| Compound | Space group | Case | Functional | Remark | Result |
|---|---|---|---|---|---|
| electron-impact dissociative attachment of SiF$_{3}$(NH$_{2}$) gas forming SiF$_{2}$(NH$_{2}$) and F⁻ | - | - | PBE0-D3(BJ)//ωB97X-D3(BJ) | not checked against measurements | thermochemical threshold energy at 0 K 3.53 eV |
| L12 Al$_{3}$Lu | - | - | DFT (r2SCAN) | not checked against measurements | share of the Fermi surface area (open sheets) 65 %; share of the Fermi surface area (closed electron pockets) 34 % |
| atomic I adsorbed on Al/Ni-terminated NiAl(110) precovered with 3.2 I per nm² | - | 0.94 nm² cell | rev-vdW-DF2 | this method missed its lab check on clean surfaces | adsorption energy (negative if bound) -2.81 eV; change in adsorption energy from the clean surface (positive if weaker) -0.07 eV |
| bare Mo(110) versus amorphous HfO2 with 6.7 OH per nm² | - | initial uptake of tetrakis(dimethylamido)hafnium after the inhibitor 3-hexyne (100 Pa; a layer with a one-molecule gap in each cell wherever it stays), precursor at 10 Pa | transition-state theory on optB88-vdW//r2SCAN+rVV10 (no better than guessing on published processes) | r2SCAN+rVV10 missed its lab check on sticking probabilities; first steps on ideal surfaces, not a film's selectivity; one patch of a glass that a learned potential made; this approach missed its lab check on selectivity; uptake on Mo(110) is rough | log10 of the uptake rate on Mo(110) over that on HfO2 (150 °C) -6.3; log10 of the uptake rate on Mo(110) over that on HfO2 (250 °C) -7.1; log10 of the uptake rate on Mo(110) over that on HfO2 (350 °C) -7.5 |
| single gas-phase pair of neutral Mg and Ba atoms | - | lowest-lying state found, central collision (b = 0), energy in the centre-of-mass frame | scalar-relativistic PBE0 | not checked against measurements | distance of closest approach (at 1 eV) 2.728 Å; distance of closest approach (at 3 eV) 2.245 Å; distance of closest approach (at 10 eV) 1.800 Å; distance of closest approach (at 30 eV) 1.447 Å; distance of closest approach (at 100 eV) 1.066 Å; distance of closest approach (at 300 eV) 0.786 Å |
| CTa$_{2}$ | P-3m1, trigonal | aluminum diffusion via vacancies, on the Ta sublattice, in a pair with one Ta vacancy | PBEsol on r2SCAN geometries | not checked against measurements | solute-vacancy binding energy (positive if they attract) 0.62 eV |
| a-HfO$_{2}$ with a surface OH coverage of 6.7 per nm² | - | reaction Hf(NMe2)4 → HfC8H24N4(H)* (in which the surface's O-H bond parts, with what it took from the surface in brackets; Hf(NMe2)4 = tetrakis(dimethylamido)hafnium) at a full inhibitor layer of hexafluoroacetylacetone (enol) (bound by Hhfac + OH* → C5HO2F6* + H2O; 2.5 per nm²), lateral cell area 1.19 nm², under 10 Pa of gas | transition-state theory on rev-vdW-DF2//r2SCAN+rVV10 | not checked against measurements; an unconfirmed saddle; one patch of a glass that a learned potential made; other bonds change too; the product can fall back, so it assumes a further step that takes 1 s; with estimated vibrations | log10 of the net rate per site in s⁻¹, ignoring competing reactions (150 °C) -22.0; log10 of the net rate per site in s⁻¹, ignoring competing reactions (250 °C) -21.7; log10 of the net rate per site in s⁻¹, ignoring competing reactions (350 °C) -21.6 |
| e + Rh(NH$_{3}$) → NH$_{3}$+ + Rh- + e (ion-pair production, gas phase) | - | - | ωB97M-V//ωB97X-D3(BJ) | not checked against measurements; an atom's spin-orbit lowering may be too small | thermochemical threshold energy at 0 K 10.16 eV |
| a-InGaZnO$_{4}$ cooled at a rate of 270 × 10¹² K/s | - | In atom (bonded to 6 O; 3.49 Å from the defect) at an O vacancy holding one H (charge +1; as H on metal; the missing O was bonded to 2 In and 1 Ga; nearest metals Ga at 1.9 Å, In at 2.1 Å, In at 2.5 Å, Ga at 3.5 Å and In at 3.5 Å) | HSE06 on r2SCAN geometries | such values missed their lab check, which had only other elements; a learned potential made the glass | quadrupole coupling C_Q of ¹¹⁵In -221 MHz |
| alpha-cristobalite SiO$_{2}$ (101) surface carrying 4.9 × 10¹⁴ single silanols/cm² | - | band of the symmetric In-C stretch of CH3 bonded to In (one mode per cell) at the reacting site after the step O-H* + InMe3 → O-InMe2* + CH4, cell covering 1.6 square nanometres | rev-vdW-DF2 | not checked against measurements; the product may have lower forms | infrared intensity (per cell, field normal to the surface) 3.9 km/mol |
| reaction Ti(CH3)2Cp2(g) + 2 SiH2I2(g) → TiSi2(s) + 12/5 CpH(g) + 4/5 H2(g) + 4 HI(g) | - | - | ωB97M(2) with measured sublimation enthalpies and rev-vdW-DF2's formation energy of the solid | the same calculation in ωB97M-V missed its lab check | reaction enthalpy at 298 K 3.37 eV |
| the gas-phase ion-pair formation e⁻ + Mo(CO)4(PF3) → Mo(CO)3(PF3)⁻ + CO⁺ + e⁻ | - | - | r2SCAN-D4//ωB97X-D3(BJ) | not checked against measurements | thermochemical threshold energy at 0 K 13.63 eV |
| perovskite (SrTiO$_{3}$)_4 containing 1 Sr-site La and 1 Ti-site Al | - | minimum-energy arrangement among those tried, (001) film, biaxial in-plane strain = -3%, P2, pseudocubic coordinates with a ≤ b, monodomain, strain clamped, T = 0 K | DFT-PBEsol | the same calculation in r2SCAN+rVV10 missed its lab check; for one orientation of the dopants; omits the quantum motion that keeps real SrTiO3 non-polar | permittivity between fields of ±1 MV/cm (normal to the film) 109; polarization induced by 1 MV/cm (normal to the film, in the stiffer sense) 9.47 μC/cm²; energy density stored at 1 MV/cm (normal to the film, in the stiffer sense) 4.24 J/cm³ |
| wurtzite Al$_{0.75}$Sc$_{0.25}$N doped with 16.7% La on the cation sites | - | (0001) film, -3% epitaxial strain, one Al$_{28}$Sc$_{12}$La$_{8}$N$_{48}$ SQS supercell | r2SCAN+rVV10 | - | effective coordination number of N 3.3; mean bond length of N 1.951 Å |
| cyclo[CH(SiI$_{3}$)CHCHCHCH]* → Cp(ads) + SiI$_{3}$* on the Si-terminated (10-12) surface of TaSi$_{2}$ | - | - | rev-vdW-DF2 | this method missed its lab check | activation barrier from the adsorbed reactant 0.84 eV; energy of the transition state relative to the gas-phase reactant -0.63 eV |
| gallium zinc oxide (amorphous, 2 Ga per 1 Zn) | - | O atom (bonded to 3 Ga; 2.57 Å from the defect) at an O vacancy holding two H (charge +2; as one H on metal and a hydroxyl; the missing O was bonded to 3 Ga; nearest metals Ga at 1.6 Å, Ga at 2.0 Å, Ga at 2.7 Å, Ga at 3.4 Å and Ga at 3.4 Å) | LAK on r2SCAN geometries | such values missed their lab check; a learned potential made the glass; includes a lasting rearrangement of the glass | quadrupole coupling C_Q of ¹⁷O 5.36 MHz |